Simulation summary

ZnAuCu2 (P4/nmm, #129) was studied in r2SCAN, where its volumetric mass density equals 12.00 g/cc, its cohesive energy (E_coh) equals 3.26 eV per atom and its D(EF) equals 0.291 per eV per atom.
Within r²SCAN+rVV10, BaMgS2 (Cmcm) is found to have a volumetric mass density of 3.60 g/cc, an energy relative to competing phases of 23 meV atom⁻¹ and a cohesive energy (E_coh) of 4.60 eV per atom.
Ti2BS (P63/mmc, #194) (non-spin-polarized) was studied in PBE, where its volumetric mass density equals 4.32 g/cc, its cohesive energy (E_coh) equals 6.07 eV per atom and its D(EF) equals 0.58 per eV per atom.
Within r²SCAN+U, VCrCs2F6 (C2/m, #12) is found to have a volumetric mass density of 4.28 g/cc and an energy relative to competing phases of 70 meV atom⁻¹.
Within r2SCAN, Na2GeTeO6 (R3, #146) is found to have a volumetric mass density of 4.74 g/cc, an energy relative to competing phases of -46 meV atom⁻¹ and a cohesive energy (E_coh) of 4.22 eV per atom.
Within r2SCAN, Co3Fe3LiP4 (P-6m2, #187) is found to have a volumetric mass density of 6.26 g/cc, a cohesive energy (E_coh) of 4.44 eV per atom and a D(EF) of 0.232 per eV per atom.
IrScF6 (R-3, #148) was studied in r2SCAN, where its volumetric mass density equals 5.41 g/cc, its energy relative to competing phases equals 20 meV atom⁻¹ and its cohesive energy (E_coh) equals 4.93 eV per atom.
Within r2SCAN, BeMnSc (Imma, #74) is found to have a volumetric mass density of 4.03 g/cc, a cohesive energy (E_coh) of 3.82 eV per atom and a D(EF) of 0.442 per eV per atom.
OsTiP (Pnma, #62) was studied in PBE, where its volumetric mass density equals 10.59 g/cc, its energy relative to competing phases equals -48 meV atom⁻¹, its cohesive energy (E_coh) equals 6.58 eV per atom and its D(EF) equals 0.65 per eV per atom.
IrScTe (F-43m, #216) was studied in PBE, where its volumetric mass density equals 9.50 g/cc, its energy relative to competing phases equals 65 meV atom⁻¹, its cohesive energy (E_coh) equals 5.51 eV per atom and its D(EF) equals 0.02 per eV per atom.
Within r2SCAN, ilmenite NaSbO3 (R-3, #148) is found to have a volumetric mass density of 4.94 g/cc, an energy relative to competing phases of -86 meV atom⁻¹ and a cohesive energy (E_coh) of 4.22 eV per atom. When it is measured, the density is 4.82 g/cm³ (brizziite, specific gravity).
ReVSi2As2 (P21/m, #11) (non-spin-polarized) was studied in r2SCAN, where its volumetric mass density equals 8.01 g/cc, its cohesive energy (E_coh) equals 4.86 eV per atom and its D(EF) equals 0.10 per eV per atom.